Simulation summary

Compound	Case	Functional	Remark	Result
Al + I system (two neutral atoms in free space)	different orbitals for different spins, lowest state found	scalar-relativistic LDA	unlike r2SCAN's	N↑ − N↓ at 0.4 Å separation 0.00
Ni + Zr system (two neutral atoms in free space)	different orbitals for different spins, lowest state found	scalar-relativistic r2SCAN	-	N↑ − N↓ at 0.25 Å separation 0.00; N↑ − N↓ at 0.3 Å separation 0.00; N↑ − N↓ at 0.35 Å separation 0.00; N↑ − N↓ at 0.4 Å separation 0.00; N↑ − N↓ at 0.45 Å separation 0.00; N↑ − N↓ at 0.5 Å separation 0.00
an isolated pair of neutral Re atoms	lowest electronic state found, spin-unrestricted	scalar-relativistic r2SCAN	spin-contaminated, so the true ground state's may differ	N↑ − N↓ at 0.9 Å separation 2; N↑ − N↓ at 1 Å separation 2; N↑ − N↓ at 1.1 Å separation 2; N↑ − N↓ at 1.3 Å separation 0.00; N↑ − N↓ at 2 Å separation 2
an isolated pair of neutral S and Ga atoms	lowest electronic state found, spin-unrestricted	scalar-relativistic r2SCAN	-	N↑ − N↓ at 1.1 Å separation 1; N↑ − N↓ at 1.2 Å separation 1; N↑ − N↓ at 1.3 Å separation 1; N↑ − N↓ at 1.4 Å separation 1; N↑ − N↓ at 1.5 Å separation 1; N↑ − N↓ at 1.6 Å separation 1
S + Sc system (two neutral atoms in free space)	different orbitals for different spins, lowest state found	scalar-relativistic MP2	unlike r2SCAN's	N↑ − N↓ at 0.8 Å separation 1; N↑ − N↓ at 1.2 Å separation 1
an isolated pair of neutral O and I atoms	lowest electronic state found, spin-unrestricted	scalar-relativistic r2SCAN	-	N↑ − N↓ at 0.5 Å separation 1; N↑ − N↓ at 0.6 Å separation 1; N↑ − N↓ at 0.7 Å separation 1; N↑ − N↓ at 0.8 Å separation 1; N↑ − N↓ at 0.9 Å separation 1; N↑ − N↓ at 1 Å separation 1
V + Cs system (two neutral atoms in free space)	different orbitals for different spins, lowest state found	scalar-relativistic Hartree-Fock	unlike r2SCAN's	N↑ − N↓ at 2 Å separation 4; N↑ − N↓ at 2.2 Å separation 4; N↑ − N↓ at 2.4 Å separation 4; N↑ − N↓ at 2.6 Å separation 4; N↑ − N↓ at 2.8 Å separation 4
Au + Pb system (two neutral atoms in free space)	different orbitals for different spins, lowest state found	scalar-relativistic r2SCAN	-	N↑ − N↓ at 1.6 Å separation 1; N↑ − N↓ at 1.8 Å separation 1; N↑ − N↓ at 2 Å separation 1; N↑ − N↓ at 2.2 Å separation 1; N↑ − N↓ at 2.4 Å separation 1
H + Sn system (two neutral atoms in free space)	different orbitals for different spins, lowest state found	scalar-relativistic r2SCAN	-	N↑ − N↓ at 0.6 Å separation 3; N↑ − N↓ at 0.7 Å separation 3; N↑ − N↓ at 0.8 Å separation 3; N↑ − N↓ at 0.9 Å separation 1; N↑ − N↓ at 1 Å separation 1; N↑ − N↓ at 1.1 Å separation 1
K + Cu system (two neutral atoms in free space)	different orbitals for different spins, lowest state found	scalar-relativistic r2SCAN	-	N↑ − N↓ at 0.5 Å separation 2; N↑ − N↓ at 0.6 Å separation 2; N↑ − N↓ at 0.7 Å separation 0.00; N↑ − N↓ at 0.8 Å separation 0.00; N↑ − N↓ at 0.9 Å separation 0.00; N↑ − N↓ at 1 Å separation 0.00
an isolated pair of neutral Ge and Sr atoms	lowest electronic state found, spin-unrestricted	scalar-relativistic r2SCAN	-	N↑ − N↓ at 1.3 Å separation 0.00; N↑ − N↓ at 1.4 Å separation 0.00; N↑ − N↓ at 1.5 Å separation 0.00; N↑ − N↓ at 1.6 Å separation 0.00; N↑ − N↓ at 1.8 Å separation 0.00; N↑ − N↓ at 2 Å separation 0.00
V + Ga system (two neutral atoms in free space)	different orbitals for different spins, lowest state found	scalar-relativistic r2SCAN	-	N↑ − N↓ at 1.2 Å separation 2; N↑ − N↓ at 1.3 Å separation 2; N↑ − N↓ at 1.4 Å separation 2; N↑ − N↓ at 1.5 Å separation 2; N↑ − N↓ at 1.6 Å separation 6; N↑ − N↓ at 1.8 Å separation 6